Within r2SCAN+rVV10, the reaction H(surface) + 1/2 Br2(g) → Br(surface) + 1/2 H2(g) on Si0.5Ge0.5(100)-(2×1) with one H on each dimer atom, after exchanging 4.9 H per nm² for Br (surface unit cell of 1.23 nm²) (remark: this method missed its lab check on metals; one random arrangement of the alloy) is found to have a mean reaction energy (from zero up to this coverage) of -1.39 eV.